First-principles data

C7H4N2O2S2 (space group P21/c) by r²SCAN+rVV10 => N 2p orbital occupancy per atom 2.7, occupied N 2p band centre relative to the VBM -7.21 eV, S 3p orbital occupancy per atom 4.0, occupied S 3p band centre relative to the VBM -2.38 eV
Ag2AuBi (space group Cmcm) by r²SCAN => Ag 4d orbital occupancy per atom 9.9, occupied Ag 4d band center relative to the Fermi level -4.79 eV, Au 5d orbital occupancy per atom 9.7, occupied Au 5d band center relative to the Fermi level -4.51 eV, Bi 6s orbital occupancy per atom 1.9, occupied Bi 6s band center relative to the Fermi level -11.09 eV
In2Sn2Te5 (space group C2/m) by r²SCAN+rVV10 => Te 5s orbital occupancy per atom 1.7, occupied Te 5s band centre relative to the VBM -11.45 eV, Te 5p orbital occupancy per atom 4.3, occupied Te 5p band centre relative to the VBM -2.88 eV
TiW (space group Pmmn) by r²SCAN => Ti 3d orbital occupancy per atom 2.9, occupied Ti 3d band center relative to the Fermi level -1.39 eV, W 5d orbital occupancy per atom 5.1, occupied W 5d band center relative to the Fermi level -2.17 eV